When InGa2Al4PAs6 [Cm, monoclinic] is calculated with MACE-MPA-0 (machine-learned potential), the cell volume per atom is 23.8 Å^3/atom.
We ran PBEsol on O at the N position in Zr3N2 [R-3c, rhombohedral] (1-in-12 replacement) and found that its substitutional energy is -1.73 eV.